Formula & Space group & Method & Calculated energy gap [eV] \\
\hline
LiSrGaN$_2$ & No. 2 & DD-RSH-CAM with spin-orbit coupling & 3.4 \\
Y$_{18}$MgMo$_5$O$_{36}$ & No. 143 & r2SCAN+U & 1.4 \\
CsK$_2$TaSe$_4$ & No. 40 & HSE06 hybrid DFT & 3.0 \\
La$_3$SbTe$_3$ & No. 198 & G0W0 with spin-orbit coupling & 1.1 \\